DFT results

Formula	Space group	System	Functional	Remark	Result
monoclinic HfO2	P21/c	C on O's site next to W on Hf's site, charge -1, spin 1/2, on the O site with 4 Hf at a mean 2.20 Å, about C1 symmetry, nucleus: O with 3 Hf at 2.06 to 2.10 Å and 1 W at 2.71 Å, 2.71 Å from the atom with the most spin	DD-PBE0 on HSE06 geometries	-	isotropic ¹⁷O hyperfine constant A_iso -19.5 MHz; A_dip(¹⁷O) (A∥ = A_iso + 2A_dip) -3.80 MHz; eQV_zz/h at the ¹⁷O nucleus 1.60 MHz; spin-up minus spin-down electron count in the atom's Voronoi cell 0.030 electrons
baddeleyite (ZrO2)	-	(Nb_{Zr} + Si_{Zr}) complex, charge 0, spin 1/2, about C1 symmetry, nucleus: O with 1 Si at 1.68 Å, 2 Zr at 2.36 to 2.82 Å and 1 Nb at 2.51 Å, 2.51 Å from the atom with the most spin	HSE	-	isotropic ¹⁷O hyperfine constant A_iso -2.80 MHz; A_dip(¹⁷O) (A∥ = A_iso + 2A_dip) -1.49 MHz; eQV_zz/h at the ¹⁷O nucleus -5.26 MHz; η 0.11; spin-up minus spin-down electron count in the atom's Voronoi cell 0.014 electrons; p-orbital spin population in the atom's PAW sphere 0.001 electrons
θ-Al2O3	C2/m	N on O's site next to a vacancy of Al, charge +3, spin 1/2, on the Al site with 4 O at a mean 1.77 Å and the O site with 3 Al at a mean 1.83 Å, about Cs symmetry, nucleus: O with 1 N at 1.34 Å and 3 Al at 2.15 to 2.17 Å, 1.34 Å from the atom with the most spin	HSE	-	isotropic ¹⁷O hyperfine constant A_iso -29.9 MHz; A_dip(¹⁷O) (A∥ = A_iso + 2A_dip) -26.1 MHz; eQV_zz/h at the ¹⁷O nucleus -14.9 MHz; η 0.15; spin-up minus spin-down electron count in the atom's Voronoi cell 0.126 electrons; s-orbital spin population in the atom's PAW sphere 0.004 electrons
HfZrO4	Pc	Y on Hf's site, polar orthorhombic phase, Hf and Zr in alternate (001) planes, charge +1, spin 1, about C1 symmetry, nucleus: O with 2 Hf at 2.06 to 2.12 Å and 1 Zr at 2.19 Å, 2.72 Å from the atom with the most spin	DD-PBE0 on HSE06 geometries	a lower, rearranged state exists; the defect's images may have set the spin's place	isotropic ¹⁷O hyperfine constant A_iso -2.63 MHz; A_dip(¹⁷O) (A∥ = A_iso + 2A_dip) -3.49 MHz; eQV_zz/h at the ¹⁷O nucleus 1.02 MHz; spin-up minus spin-down electron count in the atom's Voronoi cell 0.039 electrons
α-quartz SiO2	P3221	C on O's site next to interstitial Cu, charge +2, spin 1/2, about C1 symmetry, nucleus: O with 2 Si at 1.68 to 1.69 Å and 1 Cu at 1.86 Å, 2.54 Å from the atom with the most spin	PBEsol on HSE06 geometries	may be spin-contaminated	isotropic ¹⁷O hyperfine constant A_iso 4.70 MHz; A_dip(¹⁷O) (A∥ = A_iso + 2A_dip) 2.20 MHz; eQV_zz/h at the ¹⁷O nucleus 5.84 MHz; spin-up minus spin-down electron count in the atom's Voronoi cell 0.001 electrons
β-Ga2O3	C2/m	(Al_{Ga} + Ca_{Ga}) complex, charge 0, spin 1/2, on the Ga site with 6 O at a mean 2.00 Å and the Ga site with 6 O at a mean 2.00 Å, about C1 symmetry, nucleus: O with 3 Ga at 1.84 to 1.96 Å, 2.89 Å from the atom with the most spin	PBEsol on HSE06 geometries	-	isotropic ¹⁷O hyperfine constant A_iso -6.90 MHz; A_dip(¹⁷O) (A∥ = A_iso + 2A_dip) -11.8 MHz; eQV_zz/h at the ¹⁷O nucleus 3.81 MHz; spin-up minus spin-down electron count in the atom's Voronoi cell 0.075 electrons
HfSiO4	I4_1/amd	(La_{Hf} + Y_{Hf}) complex, charge 0, spin 1, about C1 symmetry, nucleus: O with 1 Si at 1.62 Å, 1 Hf at 2.15 Å and 1 Y at 2.60 Å, 6.67 Å from the atom with the most spin	HSE	the defect's images may have set the spin's place	isotropic ¹⁷O hyperfine constant A_iso -16.3 MHz; A_dip(¹⁷O) (A∥ = A_iso + 2A_dip) -37.9 MHz; eQV_zz/h at the ¹⁷O nucleus -8.18 MHz; η 0.84; spin-up minus spin-down electron count in the atom's Voronoi cell 0.461 electrons; s-orbital spin population in the atom's PAW sphere 0.008 electrons
cubic Y2O3	-	(Hf_{Y} + Vac_{O}) complex, charge 0, spin 1/2, on the Y site with 6 O at a mean 2.28 Å, about C1 symmetry, nucleus: O with 4 Y at 2.23 to 2.29 Å, 4.51 Å from the atom with the most spin	HSE	-	isotropic ¹⁷O hyperfine constant A_iso -8.39 MHz; A_dip(¹⁷O) (A∥ = A_iso + 2A_dip) -1.57 MHz; eQV_zz/h at the ¹⁷O nucleus 0.57 MHz; η 0.76; spin-up minus spin-down electron count in the atom's Voronoi cell 0.036 electrons; s-orbital spin population in the atom's PAW sphere 0.001 electrons
rutile GeO2	-	(As_{Ge} + As_{Ge}) complex, charge +1, spin 1/2, about C2v symmetry, nucleus: O with 2 As at 1.81 to 2.01 Å and 1 Ge at 1.95 Å, 2.01 Å from the atom with the most spin, mean of 2 alike	DD-PBE0 on HSE06 geometries	this charge is never the stable one	isotropic ¹⁷O hyperfine constant A_iso -121 MHz; A_dip(¹⁷O) (A∥ = A_iso + 2A_dip) -14.8 MHz; eQV_zz/h at the ¹⁷O nucleus 9.07 MHz; spin-up minus spin-down electron count in the atom's Voronoi cell 0.093 electrons
rutile TiO2	-	Tc_{Ti}, charge +1, spin 1, about C2 symmetry, nucleus: O with 1 Tc at 1.85 Å and 2 Ti at 2.08 Å, 1.85 Å from the atom with the most spin	DD-PBE0 on HSE06 geometries	-	isotropic ¹⁷O hyperfine constant A_iso 0.62 MHz; A_dip(¹⁷O) (A∥ = A_iso + 2A_dip) -7.01 MHz; eQV_zz/h at the ¹⁷O nucleus 2.39 MHz; spin-up minus spin-down electron count in the atom's Voronoi cell 0.065 electrons
rock-salt MgO	-	(N_{O} + H_{i}) complex, charge +1, spin 1/2, about Cs symmetry, nucleus: O with 6 Mg at 2.07 to 2.16 Å, 2.93 Å from the atom with the most spin, mean of 2 alike	r2SCAN on HSE06 geometries	in a test radical the isotropic part was over 25% off the all-electron value	isotropic ¹⁷O hyperfine constant A_iso -11.4 MHz; A_dip(¹⁷O) (A∥ = A_iso + 2A_dip) -12.1 MHz
hexagonal La2O3	-	Cu_{La}, charge +2, spin 1, about C1 symmetry, nucleus: O with 3 La at 2.28 to 2.36 Å, 3.23 Å from the atom with the most spin	PBEsol on HSE06 geometries	a lower, rearranged state exists	isotropic ¹⁷O hyperfine constant A_iso -3.46 MHz; A_dip(¹⁷O) (A∥ = A_iso + 2A_dip) -7.77 MHz; eQV_zz/h at the ¹⁷O nucleus -2.55 MHz; spin-up minus spin-down electron count in the atom's Voronoi cell 0.141 electrons
cubic In2O3	-	Te_{O}, charge +1, spin 1/2, about C1 symmetry, nucleus: O with 4 In at 2.14 to 2.28 Å, 3.36 Å from the atom with the most spin	DD-PBE0 on HSE06 geometries	this charge is never the stable one	isotropic ¹⁷O hyperfine constant A_iso -46.3 MHz; A_dip(¹⁷O) (A∥ = A_iso + 2A_dip) -8.77 MHz; eQV_zz/h at the ¹⁷O nucleus -2.14 MHz; spin-up minus spin-down electron count in the atom's Voronoi cell 0.061 electrons
tetragonal rutile SnO2	-	Hg_{Sn}, charge -1, spin 1/2, about C2h symmetry, nucleus: O with 3 Sn at 2.05 to 2.08 Å, 4.69 Å from the atom with the most spin, mean of 2 alike	DD-PBE0 on HSE06 geometries	-	isotropic ¹⁷O hyperfine constant A_iso -8.64 MHz; A_dip(¹⁷O) (A∥ = A_iso + 2A_dip) -3.15 MHz; eQV_zz/h at the ¹⁷O nucleus 6.59 MHz; spin-up minus spin-down electron count in the atom's Voronoi cell 0.018 electrons
InGaZnO4	P2/m	(Li_{Zn} + Mg_{Zn}) complex, Ga and Zn ordered in rows, charge 0, spin 1/2, about C1 symmetry, nucleus: O with 2 Ga at 1.86 to 2.11 Å and 2 Zn at 2.03 to 2.04 Å, 2.65 Å from the atom with the most spin	r2SCAN on HSE06 geometries	in a test radical the isotropic part was over 25% off the all-electron value	isotropic ¹⁷O hyperfine constant A_iso -6.21 MHz; A_dip(¹⁷O) (A∥ = A_iso + 2A_dip) -11.5 MHz
wurtzite ZnO	P6_3mc	(Ag_{Zn} + Vac_{O}) complex, charge 0, spin 1/2, about Cs symmetry, nucleus: O with 4 Zn at 1.95 to 1.99 Å, 3.49 Å from the atom with the most spin, mean of 2 alike	HSE	this charge is never the stable one	isotropic ¹⁷O hyperfine constant A_iso -16.4 MHz; A_dip(¹⁷O) (A∥ = A_iso + 2A_dip) -5.13 MHz; eQV_zz/h at the ¹⁷O nucleus -0.71 MHz; η 0.32; spin-up minus spin-down electron count in the atom's Voronoi cell 0.031 electrons; s-orbital spin population in the atom's PAW sphere 0.002 electrons